Computed values

ordered Ge0.5Si0.5O2 [P21212, #18] / DFT (PBEsol) / maximum distance from O to its first-shell neighbors: 1.940 Å
fluorite-type CoSi2 [Fm-3m], -1% biaxial strain in the (001) plane / DFT (PBEsol) / N(E) within ~0.2 eV of E_F: 0.338 states/eV per atom / Fermi-surface average of v_F: 7.526 10⁵ m/s / E(ε) − E(0): 1.780 meV/atom / avg. in-plane stress (+ = tension): -2.286 GPa
ordered Sn0.75Si0.25O2 [Immm, #71] / DFT-LDA / average electron effective mass: 0.21 m0
Zn2SnSiO6 [R3], +2% biaxial strain in the (11-20) plane / DFT (PBEsol) / volume: 10 Å3/atom
ordered Sn0.5Si0.5C [R3m, #160] / r2SCAN meta-GGA (remark: doubtful: it includes the strain energy of another functional's geometry) / formation energy: 0.3 eV atom⁻¹
Hf4ZrN5 [R-3m], +1% biaxial strain in the (010) plane / PET-OMAD-S (machine-learned potential) / E(ε) − E(0): 3.465 meV/atom / avg. in-plane stress (+ = tension): 4.800 GPa
fcc platinum, at 5 GPa / LDA+SOC / computed band gap E_g: 0.0 eV; vs measured: Pt (Fm-3m) at ambient pressure: band gap 0 eV (a metal, no gap)
As1 Nb1 P1 Ta1 [Imm2, #44], +2.4% biaxial strain in the (001) plane / DFT (PBE) (remark: doubtful) / Fermi-surface average of v_F: 3.169 10⁵ m/s
HfTiO4 [Pnc2] / DFT (PBE) / maximum distance from O to its first-shell neighbors: 2.247 Å
Ga3AlAs2Sb2 [Pmm2] / r2SCAN+D3(BJ) / average electron effective mass: 0.14 m0
rutile hafnium oxide, +3% uniaxial strain along [110] / GLLB-SC / directionally averaged hole effective mass (harmonic mean): 2.588 m0
Ge3 O8 Ti1 [C2/m, #12] / vdW-DF2 / computed minimum direct band gap: 1.136 eV